PBEsol gives YIn2AlO6 (R3) a mixing enthalpy with respect to R3 Y3AlO6 and R3 In3AlO6 of 13.03 meV per atom.

SCAN gives Y2InAlO6 (R3) (remark: doubtful: it includes the strain energy of another functional's geometry) a mixing enthalpy with respect to R3 Y3AlO6 and R3 In3AlO6 of -28.13 meV per atom.